Simulation summary

According to r2SCAN meta-GGA, a film of AuTi on Al2O3 (remark: a learned potential made the glass; this method failed a lab check: effective work function on HfO₂) has a gate electrode EWF of 4.049 eV. At the r2SCAN meta-GGA level, a film of largely disordered Sc3Nb on Al2O3, interfacial oxygen 2 nm⁻² (remark: a learned potential made the glass; this method failed its lab check) shows a gate electrode EWF of 3.089 eV. According to r2SCAN meta-GGA, a film of largely disordered CaW on Al2O3, interfacial oxygen 7 nm⁻² (remark: a learned potential made the glass; this method failed its lab check) has a gate electrode EWF of 3.297 eV. According to r2SCAN meta-GGA, MoPt on amorphous SiO2 (remark: a learned potential made the glass) has a gate electrode EWF of 4.577 eV, a vacuum work function of the separated metal slab of 4.588 eV and an unrelaxed Wad of 0.990 J m-2. At the r2SCAN meta-GGA level, a film of AlW on ZrO2 (remark: a learned potential made the glass; this method failed a lab check: effective work function on HfO₂) shows a gate electrode EWF of 3.631 eV. At the r2SCAN meta-GGA level, a film of largely disordered AlAu on HfO2, interfacial oxygen 4.5 nm⁻² (remark: a learned potential made the glass; this method failed its lab check) shows a gate electrode EWF of 3.818 eV. At the r2SCAN meta-GGA level, a film of W3Pb on HfSiO4 (remark: a learned potential made the glass; this method failed a lab check: effective work function on HfO₂) shows a gate electrode EWF of 4.554 eV. At the r2SCAN meta-GGA level, largely disordered La3Ir on amorphous ZrO2 with 7 O/nm² between them (remark: a learned potential made the glass; this method failed its lab check) shows a gate electrode EWF of 3.571 eV. According to r2SCAN meta-GGA, crystalline NbN on amorphous Al2O3 with 4.5 O/nm² between them (remark: a learned potential made the glass; this method failed its lab check) has a gate electrode EWF of 5.469 eV. According to r2SCAN meta-GGA, a film of largely disordered Zr3Ni on ZrO2, interfacial oxygen 7 nm⁻² (remark: a learned potential made the glass; this method failed its lab check) has a gate electrode EWF of 3.693 eV. According to r2SCAN meta-GGA, a film of crystalline Pt3W on Al2O3, interfacial oxygen 2 nm⁻² (remark: a learned potential made the glass; this method failed its lab check) has a gate electrode EWF of 5.839 eV. According to r2SCAN meta-GGA, a film of crystalline Hf3ZrN4 on ZrO2, interfacial oxygen 4.5 nm⁻² (remark: a learned potential made the glass; this method failed its lab check) has a gate electrode EWF of 3.763 eV. At the r2SCAN meta-GGA level, a film of MoRh on HfO2 (remark: a learned potential made the glass; this method failed a lab check: effective work function on HfO₂) shows a gate electrode EWF of 4.195 eV. At the r2SCAN meta-GGA level, crystalline Cr3Ni on amorphous Al2O3 with 7 O/nm² between them (remark: a learned potential made the glass; this method failed its lab check) shows a gate electrode EWF of 4.818 eV. At the r2SCAN meta-GGA level, a film of largely disordered Cu3Lu on ZrO2, interfacial oxygen 7 nm⁻² (remark: a learned potential made the glass; this method failed its lab check) shows a gate electrode EWF of 3.777 eV. At the r2SCAN meta-GGA level, a film of La3Pt on ZrO2 (remark: a learned potential made the glass; this method failed a lab check: effective work function on HfO₂) shows a gate electrode EWF of 3.538 eV. According to r2SCAN meta-GGA, a film of largely disordered Ir3Pb on ZrO2, interfacial oxygen 4.5 nm⁻² (remark: a learned potential made the glass; this method failed its lab check) has a gate electrode EWF of 5.013 eV. At the r2SCAN meta-GGA level, a film of crystalline MoYC2 on Al2O3, interfacial oxygen 4.5 nm⁻² (remark: a learned potential made the glass; this method failed its lab check) shows a gate electrode EWF of 3.966 eV. At the r2SCAN meta-GGA level, a film of CrCu on HfO2 (remark: a learned potential made the glass; this method failed a lab check: effective work function on HfO₂) shows a gate electrode EWF of 3.943 eV. At the r2SCAN meta-GGA level, a film of crystalline WZrN2 on HfSiO4 (remark: a learned potential made the glass; this method failed its lab check) shows a gate electrode EWF of 4.712 eV. At the r2SCAN meta-GGA level, a film of crystalline AuMo on ZrO2, interfacial oxygen 4.5 nm⁻² (remark: a learned potential made the glass; this method failed its lab check) shows a gate electrode EWF of 4.952 eV. At the r2SCAN meta-GGA level, crystalline TiWN2 on amorphous ZrO2 with 4.5 O/nm² between them (remark: a learned potential made the glass; this method failed its lab check) shows a gate electrode EWF of 4.651 eV. At the r2SCAN meta-GGA level, Rh3W on amorphous SiO2 (remark: a learned potential made the glass) shows a gate electrode EWF of 4.357 eV, a vacuum work function of the separated metal slab of 4.540 eV and an unrelaxed Wad of 0.693 J m-2. According to r2SCAN meta-GGA, a film of CdTa on ZrO2 (remark: a learned potential made the glass; this method failed a lab check: effective work function on HfO₂) has a gate electrode EWF of 3.842 eV.